Computed values

[linear response in PBEsol] Ti2InC (P63/mmc): electron-phonon coupling λ = 0.13
[r2SCAN+rVV10] monoclinic iridium ditelluride (IrTe₂) (C2/m, #12): density = 10.37 g/cm³, energy above competing phases = -59 meV/atom, cohesive energy = 4.54 eV/atom, states at Fermi level = 0.17 per eV per atom [experiment: IrTe2 (P-3m1): density 10.3 g/cm³ (X-ray density)]
[PBEsol] tetragonal Th₂Sb₃Se (P4mm, #99): resistivity at 300 K of a square wire 8 nm wide = 32.0 μΩ cm
[r2SCAN] cubic PdHg₂ (Fm3̄m, #225): formation energy = -0.07 eV/atom